Simulation summary

At the DFT (r2SCAN) level, substitutional B on the Si site at a perfect screw dislocation in carborundum (SiC) [F-43m, No. 216] (Burgers vector 1/2⟨110⟩, line along ⟨110⟩, core structure: glide set, reconstructed with a double period, one defect per 12.3 Å of line) (remark: not checked against measurements) shows a core-site defect level (+1/0) above bulk Ev of 1.15 eV, a core-site defect level (0/-1) above bulk Ev of 1.28 eV, a (+1/0) transition level above the bulk valence band maximum for the defect in bulk material of 0.01 eV and a (0/-1) transition level above the bulk valence band maximum for the defect in bulk material of 0.13 eV.

At the HSE06 on r2SCAN geometries level, gold on the aluminum sublattice at the Sb-core 30° Shockley partial dislocation in aluminium antimonide (AlSb) [F-43m, No. 216] (Burgers vector 1/6⟨112⟩, line along ⟨110⟩, glide plane (111), core structure: glide set, with its core atoms paired along the line, one defect per 17.5 Å of line) (remark: not checked against measurements; includes the potential of a charged line, which depends on the cell) shows a core-site defect level (0/-1) above bulk Ev of 0.59 eV and a core-site defect level (-1/-2) above bulk Ev of 0.97 eV.